Computed values

| compound | space group | functional | result |
|---|---|---|---|
| SrB$_{2}$C$_{2}$ | I4/mcm | r2SCAN | energy above hull (E$_{hull}$) 0.0 meV per atom; E$_{coh}$ 6.26 eV/atom; mass density 3.73 g/cc |
| ZnHfO3 | R-3c | r2SCAN | energy above hull (E$_{hull}$) 79 meV per atom; E$_{coh}$ 6.13 eV/atom; mass density 8.21 g/cc; formation energy E$_{f}$ calculated with spin–orbit coupling (SOC) -2.855 eV/atom |